When monoclinic Ta2NbC3 (space group C2/m) (uniaxial strain ε = +0.8% along [001]) is calculated with GGA-PBE, the N(E) within ~0.4 eV of EF is 0.335 states/eV per atom, the total energy per atom referenced to zero strain is 0.947 meV per atom and the uniaxial stress (tension positive) is 3.909 GPa.
When TiSiC2 (space group P63mc) is calculated with WC, the electron effective mass m* is 0.37 m_e.
When trigonal HfTe2 (hafnium ditelluride) (space group P-3m1) (uniaxial strain ε = -4.5% along [1-100]) is calculated with LDA, the volume per atom is 26.6 Å³ per atom.
When monoclinic Mo4S3Te5 (space group Cm) (uniaxial strain ε = -1.2% along [010]) is calculated with optB88-vdW, the harmonic mean of the directional hole effective masses is 1.346 m_e.
When tetragonal Pb2ZrTiO6 (PZT 50/50) (space group I4mm) is calculated with MACE-MPA-0 (machine-learned potential), the volume per atom is 14.2 Å³ per atom.
When rhombohedral perovskite lanthanum aluminum oxide (+3% equibiaxial strain in (11-20)) is calculated with GW (G₀W₀@PBEsol), the computed minimum direct energy gap is 4.865 eV. Experimentally, unstrained LaAlO3 (perovskite, R-3c) has a band gap of 5.6 eV.
When orthorhombic HfTiO4 (hafnium titanate) (space group Pmmm) is calculated with HSE06, the computed minimum direct energy gap is 3.396 eV.
When tetragonal Na2CdPbO4 (space group I-4m2) (external pressure of 3 GPa) is calculated with GGA-PBEsol, the volume per atom is 12.6 Å³ per atom.